{"compound": "KCuBr2F", "space_group": "P21/m, monoclinic", "method": "r2SCAN+rVV10", "volume [Å³ per atom]": 22.8}
{"compound": "K4Rh3IrS8", "space_group": "R-3m, rhombohedral", "method": "DFT-r2SCAN", "electrons per atom (filled shells, S 3p)": 4.7, "band centre from the valence band top (filled shells, S 3p) [eV]": -3.40}
{"compound": "KTlHgSe2", "space_group": "Pccm, orthorhombic", "method": "r2SCAN+rVV10", "electron mass (along a) [m_e]": 0.55, "electron mass (along c) [m_e]": 0.57, "electron mass (along b) [m_e]": 3.8}
{"compound": "Ti2WC3", "space_group": "C2/m", "method": "DFT-r2SCAN", "absorption of a small sphere in water (400 to 700 nm) [μm²/μm³]": 12, "absorption of a small sphere in water (700 to 1350 nm) [μm²/μm³]": 8.9}
{"compound": "Ga4Sn", "space_group": "C2/m", "method": "DFT-r2SCAN", "colour CIELAB (L*)": 90, "colour CIELAB (a*)": 2, "colour CIELAB (b*)": 2, "colour CIELAB (C*)": 2}
{"compound": "SrAu2Si2", "space_group": "I4/mmm, tetragonal", "method": "DFT-r2SCAN", "mean Bader charge (Sr) [e]": 1.41, "mean Bader charge (Au) [e]": -0.83, "mean Bader charge (Si) [e]": 0.12}
{"compound": "Ti8C5O3", "space_group": "R-3m, rhombohedral", "method": "DFT-r2SCAN", "permittivity at 633 nm (ε1)": -1.2, "permittivity at 633 nm (ε2)": 9.8}
{"compound": "LiCaBiF6", "space_group": "P-31c, trigonal", "method": "DFT-r2SCAN", "mean Bader basin volume (Li) [Å³]": 3.0, "mean Bader basin volume (Ca) [Å³]": 11.6, "mean Bader basin volume (Bi) [Å³]": 17.7, "mean Bader basin volume (F) [Å³]": 16.1}
{"compound": "HgSc(CO3)2", "space_group": "P-1, triclinic", "method": "DFT-r2SCAN", "formation energy [eV per atom]": -1.88}
{"compound": "Mg2Pt2Zn3", "space_group": "C2/m", "method": "DFT-r2SCAN", "resistivity times mean free path along worst axis [×10⁻¹⁶ Ω m²]": 21.9}
{"compound": "orthorhombic SiS2", "space_group": "Ibam, orthorhombic", "method": "r2SCAN+rVV10", "elastic constant (C11) [GPa]": 14.6, "elastic constant (C12) [GPa]": 11.5, "elastic constant (C13) [GPa]": -1.3, "elastic constant (C22) [GPa]": 14.3, "elastic constant (C23) [GPa]": 5.1, "elastic constant (C33) [GPa]": 139}
{"compound": "Sc3Zn2", "space_group": "P4/mmm", "method": "DFT-r2SCAN", "magnetisation [T]": 0.13, "spin polarisation at Fermi level [%]": 17}
{"compound": "MgZrTi3S8", "space_group": "R-3m", "method": "DFT-r2SCAN", "hydrostatic bulk modulus [GPa]": 48.8}
{"compound": "Ba2Cu3AuSb4", "space_group": "P-4m2, tetragonal", "method": "DFT-r2SCAN", "nearest neighbours (Cu–Sb) [Å]": 2.64, "nearest neighbours (Au–Sb) [Å]": 2.78, "nearest neighbours (Ba–Cu) [Å]": 3.54}
{"compound": "TlS2AtO8", "space_group": "C2/m, monoclinic", "method": "DFT-r2SCAN", "electron density of states mass [m_e]": 6.9, "effective density of conduction states at 300 K [per cm³]": 4.5e+20, "distance to the next conduction band [eV]": 0.48, "hole mass [m_e]": 6.3, "hole density of states mass [m_e]": 11, "effective density of valence states at 300 K [per cm³]": 9.6e+20}
{"compound": "Au2InGaSe4", "space_group": "I-4, tetragonal", "method": "r2SCAN+rVV10", "mean Bader basin volume (Au) [Å³]": 26.9, "mean Bader basin volume (In) [Å³]": 21.1, "mean Bader basin volume (Ga) [Å³]": 15.0, "mean Bader basin volume (Se) [Å³]": 28.8}
{"compound": "LuYO3", "space_group": "C2, monoclinic", "method": "DFT-r2SCAN", "hole mass (at 10° from c) [m_e]": 3.6, "hole mass (along b) [m_e]": 5.8, "hole mass (at 10° from the normal to the bc plane) [m_e]": 6.0}
{"compound": "YPt2Ge2", "space_group": "P4/nmm, tetragonal", "method": "DFT-r2SCAN", "absorption of a small sphere in water (400 to 700 nm) [μm²/μm³]": 21, "absorption of a small sphere in water (700 to 1350 nm) [μm²/μm³]": 6.6}
{"compound": "TaNiPdPt", "space_group": "I-4m2, tetragonal", "method": "DFT-r2SCAN", "colour CIELAB (L*)": 79, "colour CIELAB (a*)": -1, "colour CIELAB (b*)": -1, "colour CIELAB (C*)": 1}
{"compound": "K3LiIrO4", "space_group": "C2/c, monoclinic", "method": "DFT-r2SCAN", "electrons per atom (filled shells, K 3p)": 5.9, "band centre from the valence band top (filled shells, K 3p) [eV]": -13.55, "electrons per atom (filled shells, Ir 5d)": 6.6, "band centre from the valence band top (filled shells, Ir 5d) [eV]": -3.75, "electrons per atom (filled shells, O 2p)": 5.1, "band centre from the valence band top (filled shells, O 2p) [eV]": -2.95}
{"compound": "Zr2Pt2InBi", "space_group": "I-42d", "method": "DFT-r2SCAN", "shear modulus [GPa]": 58.9, "Young's modulus [GPa]": 154, "Poisson ratio": 0.31, "density [g/cm³]": 11.1, "hydrostatic bulk modulus [GPa]": 133, "universal anisotropy index": 0.05}
{"compound": "MgFe3O(PO4)3", "space_group": "P21/m, monoclinic", "method": "r2SCAN+U", "electron effective mass [electron masses]": 3.60}
{"compound": "LiN3O4·2H2O", "space_group": "C2/c, monoclinic", "method": "r2SCAN+rVV10", "formation energy [eV per atom]": -0.73}
{"compound": "Ti6SiN4", "space_group": "Cmcm", "method": "DFT-r2SCAN", "states at the Fermi level [per eV per atom]": 0.54}